HSE06 run on Mg7In2Ga2 (C2/m), (100) surface, 6.8 Å film finished: calculated band gap = 0.00 eV
GGA-PBEsol run on GaAlS2Se(0 1 0) surface (Cm), 7.5 Å thick layer finished: calculated band gap = 1.97 eV